Computed values

r²SCAN gives BPt3 (P6322, No. 182) a calculated density of 18.13 g cm⁻³, a formation energy ΔEcp relative to the most competing phases of 51 meV/atom, an E_coh of 5.99 eV per atom and a Fermi-level density of states of 0.32 per eV per atom.
r²SCAN gives O6Pa2Sn (Cmcm, No. 63) a calculated density of 8.09 g cm⁻³, a formation energy ΔEcp relative to the most competing phases of 51 meV/atom and an E_coh of 6.93 eV per atom.
r²SCAN gives As4KLi2Mn4Rb (P4/nmm, No. 129) a calculated density of 4.15 g cm⁻³, a formation energy ΔEcp relative to the most competing phases of 4 meV/atom and an E_coh of 3.12 eV per atom.
r²SCAN gives InPd2Ti (Fm-3m, No. 225) a calculated density of 9.51 g cm⁻³, a formation energy ΔEcp relative to the most competing phases of -26 meV/atom, an E_coh of 4.44 eV per atom and a Fermi-level density of states of 0.84 per eV per atom.
r²SCAN predicts that YNi4Sb2 (I4/mcm) has a calculated density of 8.44 g cm⁻³, a formation energy ΔEcp relative to the most competing phases of 69 meV/atom, an E_coh of 4.40 eV per atom and a Fermi-level density of states of 0.53 per eV per atom.
r²SCAN gives AsBa35GdGe15O4 (Pm, No. 6) a calculated density of 5.11 g cm⁻³, a formation energy ΔEcp relative to the most competing phases of 54 meV/atom, an E_coh of 3.58 eV per atom and a Fermi-level density of states of 0.13 per eV per atom.
r²SCAN gives La2O3 (Pbcn, No. 60) a calculated density of 6.27 g cm⁻³, a formation energy ΔEcp relative to the most competing phases of 56 meV/atom and an E_coh of 6.90 eV per atom. In experiments on La2O3 (P-3m1), the cohesive energy is 7.052 eV per atom (heats of formation). In experiments on La2O3 (hexagonal, P-3m1), the density is 6.51 g/cm³ (X-ray).
r²SCAN predicts that CSi3Ti5 (P63/mcm, No. 193) has a calculated density of 4.50 g cm⁻³, a formation energy ΔEcp relative to the most competing phases of -9 meV/atom, an E_coh of 5.88 eV per atom and a Fermi-level density of states of 0.57 per eV per atom.